Calculated properties

We ran DFT (LDA) on Pt4Ag4MgPb3 (#25) and found that its average nearest-neighbor distance around Mg (CN = 16) is 3.178 Å.